At the r²SCAN level, the recoil ejection of Br from the surface of clean Si(100)-p(2×2) buckled-dimer surface after addition of 10.2 Br atoms per nm² (1.18 nm² slab at 0 K, outermost Br launched along the outward normal, 1 bond to substrate Si) (remark: Bader's method divides the host's own bonds unreliably) shows a pre-recoil average Bader net charge of the silicon atoms bonded to it of 1.81 e.